First-principles data

formula; system; functional; remark; ⁷¹Ga NMR quadrupolar coupling parameter C_Q [MHz]
amorphous InGaZnO4 quenched at 270 K/ps; "Ga atom (bonded to 4 O; 3.12 Å from the defect) at an O vacancy (charge +2; the missing O was bonded to 1 In, 1 Ga and 1 Zn; nearest metals In at 1.9 Å, Zn at 2.0 Å, Ga at 2.5 Å, Ga at 3.1 Å and Ga at 3.3 Å)"; HSE06 on r2SCAN geometries; "such values missed their lab check; a learned potential made the glass"; 29.7